m-hafnium oxide, (Sn_{Hf} + In_{Hf}) complex, defect charge 0, electron spin 1/2, point symmetry ~C1; r2SCAN on HSE06 geometries (remark: a lower, rearranged state exists); net spin on all the Hf atoms -0.04 electrons; net spin on all the In atoms -0.01 electrons; net spin on all the O atoms 1.04 electrons; net spin on all the Sn atoms 0.00 electrons